First-principles data

| formula | space group | case | theory | remark | result |
|---|---|---|---|---|---|
| monoclinic YAl₃N₄ | Cm | interstitial Mg atom, chemically ordered alloy | DD-RSH-CAM | - | nearest-neighbor Mg-N distance (charge state +2) 2.10 Å; nearest-neighbor Mg-N distance (charge state 0) 2.08 Å |
| orthorhombic Ta₃N₅ | Cmcm | Mg dopant on a Ta site, Wyckoff position 8f, coordinated by 6 N at 2.09 Å on average | HSE06 | this charge state isn't settled | nearest-neighbor Mg-N distance (charge state +1) 2.06 Å; distance of the Mg atom from the lattice site, charge +1 0.21 Å; nearest-neighbor Mg-N distance (charge state 0) 2.05 Å; distance of the Mg atom from the lattice site, charge 0 0.20 Å; nearest-neighbor Mg-N distance (charge state -3) 2.06 Å; distance of the Mg atom from the lattice site, charge -3 0.04 Å |